Within AM05, trigonal Mg3Se4Te2Zn3 (space group P3m1) is found to have a harmonic mean of the directional hole effective masses of 0.309 m0.
Within Tersoff (force field), monoclinic CSi7 (space group Pm) is found to have a volume per atom of 17.0 Å^3/atom.
rhombohedral As3Ba2Cu3Sr (space group R32) (under uniaxial strain of -0.5% in the [11-20] direction) was studied in GGA-PBEsol, where its near-Fermi-level density of states (DOS, window half-width ≈ 0.4 eV) equals 0.303 states/eV per atom, its E(ε) − E(0) equals 0.220 meV/atom and its uniaxial stress (tension positive) equals -0.580 GPa.
La2Y3LuO9 (space group P3m1) was studied in BEEF-vdW, where its volume per atom equals 14.8 Å^3/atom.
Within HSE, NdPd2Sn2 (space group I4/mmm) (remark: doubtful: the cell isn't fully relaxed) is found to have a calculated E_gap of 0.00 eV.
Within DFT-LDA, Al3Sb2As (space group Cmcm) (+2.4% uniaxial strain along [001]) is found to have a near-Fermi-level density of states (DOS, window half-width ≈ 0.4 eV) of 0.383 states/eV per atom.
trigonal CrS4Se2V2 (space group P3m1) ((0001) plane strained biaxially by +2.25%, remaining dimensions unchanged) was studied in PBEsol+DMFT, where its largest local d moment surviving at long times in the paramagnet equals 0.529 μB, its maximum short-time (τ = 0) d-shell moment equals 2.067 μB and its mass enhancement m*/m equals 1.553.
rhombohedral Al2Fe4Ni (space group R-3m) (at 2 gigapascals) was studied in GGA-PBEsol, where its near-Fermi-level density of states (DOS, window half-width ≈ 0.2 eV) equals 0.419 states/eV per atom, its near-EF spin polarization equals 25.15 % and its max. atomic spin moment ms equals 2.141 μB.
Within HSEsol, monoclinic CaPb2SrTe4 (space group P2/m) is found to have a calculated E_gap of 1.98 eV.
tetragonal Al4NiRh3 (space group P4/mmm) was studied in HSE, where its bulk modulus K equals 206 GPa.
Pt3TeS3Se2 (space group P3m1) was studied in r2SCAN+D3(BJ), where its cell length a equals 3.699 angstrom, its lattice constant c equals 15.23 angstrom, its density equals 8.897 g/cm^3, its average distance from each atom to its closest neighbor equals 2.472 angstrom, its d_min(Pt–first shell) equals 2.434 angstrom and its longest Pt–X distance (X = first-shell neighbor) equals 2.602 angstrom.
Within GGA-PBEsol, tetragonal CoRu3TaTi3 (space group P4mm) is found to have a GH of 96.38 GPa, a Young's modulus (Voigt–Reuss–Hill average) of 252.9 GPa, a c11 of 390.3 GPa, a c12 of 134.5 GPa, a c13 of 159.6 GPa and a c33 of 333.9 GPa.
orthorhombic CsHgKPb (space group Ama2) was studied in PET-OMat-S (machine-learned potential), where its volume per atom equals 45.9 Å^3/atom.
cubic CoCuPdPt (space group F-43m) was studied in r²SCAN, where its volume per atom equals 13.5 Å^3/atom.
Within SOGGA11, CdHgSi2P4 (space group I-4) (remark: doubtful: it includes the strain energy of another functional's geometry) is found to have an E_f of -0.13 eV atom⁻¹.
Mn5Ga (space group Cmmm) (+1% biaxial strain in the (001) plane, other dimensions held) was studied in PBEsol+DMFT, where its calculated E_gap equals 0.00 eV.